First-principles data

Formula	Symmetry	Theory	Result
Ta2Rh2In	I4/mmm	r2SCAN	NN Ta–Rh separation 2.67 Å; NN Rh–In separation 2.91 Å
MgV4O8F4	P1	r²SCAN+U	avg. Bader charge (Mg) 1.79 e; avg. Bader charge (V) 2.32 e; avg. Bader charge (O) -1.01 e; avg. Bader charge (F) -0.74 e
rhombohedral CaAl2O(BO3)2	R-3c	r2SCAN	conduction-band density-of-states effective mass 0.55 m0; effective density of states for electrons at T = 300 K 1e+19 per cm³; energy distance from the lowest conduction band to the next 0.56 eV; effective mass (holes) 13 m0; hole density-of-states effective mass 16 m0; valence-band effective DOS at 300 K 1.6e+21 per cm³
CrB-type TiB	-	r2SCAN	single-crystal elastic constant C44 196 GPa; single-crystal elastic constant C55 241 GPa; single-crystal elastic constant C66 197 GPa
cubic Sc2AgGa	Fm-3m	r2SCAN	heat of formation -0.49 eV per atom
orthorhombic Mn5NiPd6	Immm	r2SCAN	avg. Bader charge (Mn) 0.81 e; avg. Bader charge (Ni) 0.06 e; avg. Bader charge (Pd) -0.68 e
tetragonal Hf5Co4Rh	P4/mmm	r2SCAN	heat of formation -0.51 eV per atom
orthorhombic NiTeS	Pmn21	r2SCAN	ΔE to next VB (same spin) 0.07 eV